According to r2SCAN, rhombohedral Fe₁₂GaSi₃ (R3̄m, no. 166) has an enthalpy of formation of -0.2 eV per atom.